formula  symmetry  functional  best power factor with holes, as a mean over directions, by a model fitted to full matrix elements [μW/(cm K²)]  best power factor with electrons, as a mean over directions, by a model fitted to full matrix elements [μW/(cm K²)]
ordered Cd₀.₇₅Zn₀.₂₅Te  I4̄2m, No. 121  a model fitted to full electron-phonon transport (PBEsol, on bands fitted to HSE06's, with spin-orbit coupling)  17  9.9